Computed values

formula  system  theory  remark  Si 2p3/2 core-electron binding energy (CEBE) from the adsorbate-free substrate's vacuum level on a scale anchored to one measured line [eV]  ΔE_B(Si 2p3/2) relative to the substrate line [eV]
Si(100)-(2×1), with one H on each dimer atom  surface Si atom (bonded to 3 Si, and to Si of the adsorbate; 0.1 Å above the adsorbate-free surface's top heavy atom) beside the adsorbed product of the step Si-H* + SiH(NMe2)3 → Si-SiH(NMe2)2* + HNMe2, coverage 0.85 per nm²  PBEsol ΔSCF on r2SCAN+rVV10 geometries  its lab check passed, but had no case like this; the product may have lower forms  103.96  -0.03